DFT results

We ran r²SCAN on SbAl2B2As5 in R3m and found that its E_f is 0.06 eV/atom.